Computed values

| crystal | space group | case | functional | remark | result |
|---|---|---|---|---|---|
| Zn(C2H5)(hfac) species adsorbed on a (111)-oriented iridium surface | - | hfac: hexafluoroacetylacetonate | RPBE//rev-vdW-DF2 | the same calculation in rev-vdW-DF2 missed its lab check; some starts fell apart, so it may be short-lived | adsorption energy (negative values indicate binding) 0.10 eV; E_f [Zn(s)/CH4(g)/H2O(g)/HF(g)/H2(g) references] 12.96 eV |
| thermal ALD of TiSi on Si-terminated TiSi(210) (axes b < c < a) from TiCl4, then Si2Cl6, then H2 | - | doses: 10 Pa for 2 s then 100 Pa for 10 s then 100 Pa for 10 s, with 5 s purges | a mean-field microkinetic model on optB88-vdW//rev-vdW-DF2 (worse than guessing on published processes) | this model missed its lab check; no growth of TiSi, with solid TiCl3 favoured; that may be false, as this functional puts deposition too far uphill | net Si gain per ALD cycle at a substrate temperature of 100 °C 0.00 atoms/nm²; net Ti gain per ALD cycle at a substrate temperature of 100 °C 0.00 atoms/nm² |
| SiO2/relaxed Si0.25Ge0.75(001) | - | model's 8 Ge atoms bonded to two Ge and two Si in the Si0.25Ge0.75 in a stack | PBEsol on HSE06 geometries | atoms' shifts narrowly missed their lab check; one small model of the interface; the alloy is an ordered stand-in | mean initial-state Ge 2p core-level shift (CLS), referenced to the average BE inside the Si0.25Ge0.75 -0.13 eV; min ΔE_B(Ge 2p, initial state) relative to the Si0.25Ge0.75 interior mean -0.43 eV; maximum Ge 2p BE shift in the initial-state approximation, referenced to the mean BE inside the Si0.25Ge0.75 0.00 eV |
| HCHO adsorbate on a Mo/Si-terminated (110) slab of tetragonal MoSi2 | - | - | detailed balance with unit sticking on rev-vdW-DF2 | this method missed its lab check on binding energies | log10 k_des (s⁻¹) at 200 °C -2.2; log10 k_des (s⁻¹) at 300 °C 1.2; log10 k_des (s⁻¹) at 400 °C 3.6 |
| amorphous InGaZnO_x (In/Ga/Zn molar ratio 2/1/2) | - | O atom (bonded to 2 In and 1 Ga; 2.67 Å from the defect) at an O vacancy (charge +2; the missing O was bonded to 2 In, 1 Ga and 1 Zn; nearest metals Zn at 1.9 Å, Ga at 2.0 Å, In at 2.4 Å, In at 2.6 Å and Ga at 3.3 Å) | LAK on r2SCAN geometries | such values missed their lab check; a learned potential made the glass | C_Q (e²qQ/h) of ¹⁷O 6.45 MHz |
| rhombohedral indium gallium zinc oxide | R3m | point defect Na_In, ordered host, defect charge -2, carrier scattering of phonons omitted, direction-averaged | HSE06 (partly with r2SCAN force constants) + T-matrix and Boltzmann transport | the same calculation in r2SCAN missed its lab check on dopants that give free carriers; the defect's scattering is probably a little low; the change in the bonds probably reaches beyond the atoms calculated; the real, disordered material conducts heat much less well | concentration of defects at which the phonon thermal conductivity at 300 K falls by 10% 5.9e+19 cm^-3; concentration of defects at which the phonon thermal conductivity at 300 K falls by 50% 9.1e+20 cm^-3 |
| gaseous Ge(hmds)⁻ | - | triplet, anion of: (bis(trimethylsilyl)amido)germanium | ωB97X-D3(BJ) | - | zero-point energy 6.223 eV |
| splitting of gaseous SiH⁻ into a neutral silicon atom and a singly charged hydrogen anion | - | - | ωB97M-V//ωB97X-D3(BJ) | not checked against measurements | energy of dissociation at 0 K 3.46 eV |
| alpha-quartz silica | P3_221 | point defect Zn_Si, total magnetic moment 0 μB for q = 0 and 1 μB for q = -1 | HSE06 | a lower electronic state was found; such energies were too low in their lab check | classical (Franck-Condon) emission energy for radiative electron capture at charge 0 0.33 eV; vertical electron photoionization energy of the defect in charge state -1 7.31 eV; vertical emission energy for radiative capture of a hole by the defect in charge state -1 0.52 eV; vertical valence-band-to-defect transition energy, initial charge 0 7.49 eV |
| gas-phase reaction Si(nPr)(OMe)3 → Si(OMe)3 + nPr | - | - | a collision-limit estimate on r2SCAN-D4//PBE0-D3(BJ) | not checked against measurements | log10 of the upper limit to the high-pressure-limit rate constant (s⁻¹) at 200 °C -18.9; log10 of the upper limit to the high-pressure-limit rate constant (s⁻¹) at 300 °C -12.1; log10 of the upper limit to the high-pressure-limit rate constant (s⁻¹) at 400 °C -7.2 |
| a-Ta2O5 slab with 4.7 surface OH per nm² | - | reaction [C2H5O]* + MoCl5 → Cl* + [C2H5O]MoCl4 at a full inhibitor layer of ethanol (bound by EtOH + OH* → C2H5O* + H2O; 4.7 per nm²), less one molecule per cell,, 10 Pa gas pressure, 1.27 nm² cell | transition-state theory on r2SCAN+rVV10 | not checked against measurements; from a constrained structure, not a true saddle; in the adsorbed product the ligand only bridges to the surface; one patch of a glass that a learned potential made; the slab has a lower form; the top may be a constrained point on the way into the layer; with estimated vibrations | log10 of the back-reaction rate constant in s⁻¹ at 400 °C 5.3 |
| SiHI_ads → SiI_ads + H_ads step on the Ru/Si-terminated surface of CsCl-type RuSi(110) | - | - | rev-vdW-DF2 | - | d(Si–H) at the transition state for the bond being cleaved 3.37 angstrom; modulus of the imaginary harmonic frequency of the transition structure on a rigid slab 461 cm^-1; net atomic Bader charges summed over the adsorbate in the transition state 0.28 e; zero-point energy contribution to the forward activation barrier -0.08 eV |
| an SnS-type monolayer of SnS | - | at +4% strain along the armchair axis with the other axis held, in a form with no polar shift, on the polar form's lattice | r2SCAN | not checked against measurements | energy relative to the polar phase 391.48 meV per 4-atom cell |
| [Ru(C5H7O2)(H2O)4]2+ cation in aqueous media | - | octahedral, doublet, ligand bound by 2 carbonyl O; ligand, in any protonation state: acetylacetonate | ωB97M-V/SMD//B3LYP-D4 with no outer waters | - | IAO-derived charge on the ruthenium atom 1.39 e; intrinsic atomic orbital charge on the acetylacetonate ligand -0.28 e; average net charge per water ligand from IAO population analysis 0.22 e; most positive H atomic charge (IAO) 0.452 e; net spin population (α − β) on Ru 0.90 |
| amorphous In2O3 | - | reaction In-O + HF → In-F + H-O of one molecule with one In-O bond, at one 2.3 Å bond picked as typical, with the attacked In bonded to 7 O, and the leaving O to 4 In at angles of 99°, 107° and 121° to the bond | r2SCAN+rVV10 | this method missed its lab check on reaction energies; a learned potential made the glass; other bonds change too; the search is unsure in glasses with a metal; the molecule falls apart with no barrier | energy change on reaction, starting from the free gas and the gas-free glass (negative when favoured) -0.29 eV |
| tetragonal ditantalum silicide | I4/mcm | point defect Ta_i | r2SCAN | this method missed its lab check on diffusion in compounds; its lowest form is Ta on Si's site plus Si interstitial | basal-plane migration energy 1.47 eV; Q⊥c (formation plus migration), stoichiometric crystal at 300 °C 8.99 eV; E_m (⊥ c) from the lowest metastable minimum on the path 0.81 eV; migration barrier along c 1.42 eV; activation enthalpy for diffusion parallel to c, ΔH_f + ΔH_m, at stoichiometry and 300 °C 8.94 eV; E_m (∥ c) from the lowest metastable minimum on the path 0.76 eV |
| amorphous Ga2O3 | - | H atom (of a hydroxyl; nearest O at 1.006 and 1.57 Å; its O has Ga at 1.84 Å (which has 4 O), Ga at 1.87 Å (5 O)) at interstitial H (charge +1; as a hydroxyl; nearest metals Ga at 2.3 Å, Ga at 2.4 Å, Ga at 2.4 Å, Ga at 2.8 Å and Ga at 3.0 Å) | r2SCAN | such values missed their lab check, which had only other elements; a learned potential made the glass | ²H quadrupole coupling C_Q (eQV_zz/h) 0.177 MHz; asymmetry η_Q of the quadrupole coupling tensor 0.11 |
| isolated neutral Zr–Sn atom pair | - | lowest electronic state found, unrestricted calculation | scalar-relativistic r2SCAN | - | net number of unpaired spins at a separation of 2.4 Å 4 |
| Cl on O's site in a stack of orthorhombic Hf0.5Zr0.5O2 between TiN(111) electrodes with 5.6 more O per nm² | - | 1.6 Å from the electrode's outer plane at interface 2, at a site bonded to 3 Ti + 1 Zr, 6.3×10¹³ per cm² | HSE06 | one site in one model; run without spin | number of electrons donated to the metal gate by the defect, Bader partitioning 0.52; Bader effective charge of the Cl atom (negative = electrons gained) -0.82 e |
| atomic O adsorbed on fluorinated rutile SnO2(110), with 4.7 terminal F and 4.7 bridging F per nm² | - | coverage of 0.78 nm⁻² | r2SCAN+rVV10 | not checked against measurements; depends on the slab's thickness | E_ads (negative for stable adsorption) -0.66 eV; adsorption energy referenced to half a gas-phase O2 molecule 2.17 eV |
| a shorted capacitor of polar (Pca21) Hf0.5Zr0.5O2 (001) between W(110) electrodes | - | 8 cation planes thick, ordered alloy, bcc W strained to fit the film, abrupt single-domain model, polarization counted from cubic fluorite, with 1/6 O added for each outermost cation at its top interface, polarized away from the top interface | r2SCAN+rVV10 | not checked against measurements | out-of-plane internal field E_int in the film (positive if parallel to the polarization) 1.6 MV/cm |
| gaseous MoF3(OH)2 | - | - | PBE0-D3(BJ) | - | permanent electric dipole moment 2.28 D; HOMO level -7.45 eV; computed HOMO–LUMO gap 3.36 eV; ZPE correction to the electronic energy 91.8 kJ mol⁻¹; standard molar entropy at 298 K 371 J/(mol K); calculated harmonic wavenumber of the strongest IR absorption band 730 cm^-1 |
| amorphous Si3N4, surface groups: 4.3 NH2/nm² + 4.3 NH/nm² | - | reaction N-H* + MoO2Br2 → N-MoO2Br* + HBr at a full inhibitor layer of acetic acid (bound by AcOH + NH2* → C2H3O2* + NH3; 4.3 per nm²), less one molecule per cell,, 1.16 nm² supercell | r2SCAN+rVV10 | not checked against measurements; its edge-sharing tetrahedra may be unusually reactive; one patch of a glass that a learned potential made; the slab has a lower form | transition-state energy relative to the separated reactants -0.07 eV; ΔE‡ (from the adsorbed state) 1.27 eV; transition-state destabilization by the inhibitor (positive if raised), inhibited minus uninhibited surface at their respective best sites 0.75 eV; final-state energy with products adsorbed, relative to reactants at infinite separation -0.36 eV; E(separated products) − E(separated reactants) 0.00 eV |
| zinc-blende SiGe | F-43m | (V_Si + V_Si) complex, chemically ordered alloy, total spin moment of 1 μ_B in the +1 charge state and 0 μ_B in the 0 charge state | HSE06 | the same atoms are lower as another defect; it has rearranged away from the named sites; the spin is unsure; may be a broken-symmetry spin state | total mass-weighted distortion ΔQ (+1/0) 2.63 amu^½ Å; maximum ionic displacement between the +1 and 0 charge states 0.25 angstrom |
| aqueous conversion of [Hf(CO3)(OH)2(H2O)3] (pentagonal bipyramidal, singlet, ligand bound by 2 O) to [Hf(HCO3)(OH)3(H2O)2] (octahedral, singlet, ligand bound by 1 O, protonated at O) | - | balanced by liquid water; ligand, in any protonation state: carbonate | ωB97M-V/SMD//B3LYP-D4 with no outer waters | not checked against measurements | Gibbs energy change under standard-state conditions at 25 °C -0.9 kJ mol⁻¹ |
| C2H4 on Mo(110) | - | - | rev-vdW-DF2 | this method missed its lab check on binding energies | harmonic-oscillator adsorption free energy at 10 Pa, 200 °C -0.60 eV; harmonic-oscillator adsorption free energy at 10 Pa, 300 °C -0.35 eV; harmonic-oscillator adsorption free energy at 10 Pa, 400 °C -0.09 eV |
| gaseous LaCp2(NH2) | - | - | PBE0-D3(BJ) | - | shortest La–C bond distance between the central atom and a ligand 2.818 angstrom; maximum La-C distance between the central atom and its ligands 2.826 angstrom; d(La-N), centre to ligand 2.268 angstrom; IAO atomic charge at the La centre 1.20 e; q(La) of the central atom from Bader analysis 1.96 e |
| an isolated pair of neutral Br and Au atoms | - | lowest electronic state found, relative to the separate atoms | scalar-relativistic Hartree-Fock | not checked against measurements | interaction energy at a separation of 1.4 Å 36.74 eV; interaction energy at a separation of 1.5 Å 23.07 eV; interaction energy at a separation of 1.6 Å 14.10 eV; interaction energy at a separation of 1.8 Å 4.346 eV; interaction energy at a separation of 2 Å 0.276 eV; interaction energy at a separation of 2.2 Å -1.234 eV |
| *RhCl(PF3)2 + *Si → *Rh(PF3)2 + *SiCl on Rh(211) | - | - | harmonic transition-state theory on optB88-vdW//rev-vdW-DF2 | the same calculation in rev-vdW-DF2 missed its lab check on barriers; a bond is so stretched that an adsorbate may be little more than its pieces; the barrier may be far too high, as the path may not begin at the reactant's lowest pose; only an estimate, as no saddle converged; further bonds break past the saddle | log10 of the forward rate constant in site⁻¹ s⁻¹ at 200 °C and unit coverages 0.4; log10 of the forward rate constant in site⁻¹ s⁻¹ at 300 °C and unit coverages 2.5; log10 of the forward rate constant in site⁻¹ s⁻¹ at 400 °C and unit coverages 4.0 |
| Re3P4 | C2/m | r2SCAN structure, axes b < c < a | r2SCAN | - | ρλ product (constant mean free path, from the direction-averaged conductivity) 19.0 ×10⁻¹⁶ Ω m² |
| *CH2N → *CH2 + *N on the Ni/Si-terminated NiSi(111) facet | - | - | harmonic transition-state theory on RPBE//rev-vdW-DF2 | - | log10(k_1/s⁻¹), forward step, T = 200 °C -2.6; log10(k_1/s⁻¹), forward step, T = 300 °C 0.3; log10(k_1/s⁻¹), forward step, T = 400 °C 2.3; log₁₀(k_−1/s⁻¹), reverse step, per site with θ = 1 for each reacting adsorbate, T = 300 °C -0.4 |
| orthorhombic Au3 Y1 | Pmmn | r2SCAN-optimized geometry with lattice parameters a < c < b | r2SCAN | - | areal ballistic conductance for transport normal to the (001) plane 0.378 ×10¹⁵ S/m²; areal ballistic conductance for transport normal to the (100) plane 0.440 ×10¹⁵ S/m²; areal ballistic conductance for transport normal to the (010) plane 0.492 ×10¹⁵ S/m²; areal ballistic conductance for transport normal to the (110) plane 0.462 ×10¹⁵ S/m²; areal ballistic conductance for transport normal to the (101) plane 0.431 ×10¹⁵ S/m²; areal ballistic conductance for transport normal to the (011) plane 0.450 ×10¹⁵ S/m² |